Simulation summary

* tetragonal Ge3Si7 [I-4m2]: optB88-vdW hole mass (harmonic mean over directions) 0.191 m_e
* monoclinic CrVBeO4 [P21/c]: PBE+U formation energy -2.65 eV/atom
* monoclinic AlFeMnSb [P21], uniaxial strain ∥ [001]: -1.5%: PBE lattice constant a 4.893 Å, lattice constant b 4.956 Å, lattice constant c 4.838 Å, density 7.345 g/cm³, mean distance to the nearest neighbour 2.514 Å, shortest distance from Al to its first shell of neighbours 2.473 Å
* monoclinic Al3GaO6 [Cm]: PBEsol hole mass (harmonic mean over directions) 4.164 m_e